Simulation summary

PBEsol run on rhombohedral Ba2LaTaO6 [R-3, No. 148], uniaxial [1-100] strain of +2.4%, laterally clamped (remark: doubtful: a reported test of magnetic order or of stability may not show what is said of it) finished: energy relative to the unstrained cell = 5.383 meV/atom
optB88-vdW run on ZrGeO4 [I41/amd], +1% biaxial strain in the (001) plane finished: energy relative to the unstrained cell = 2.427 meV/atom, mean in-plane stress, positive in tension = 3.116 GPa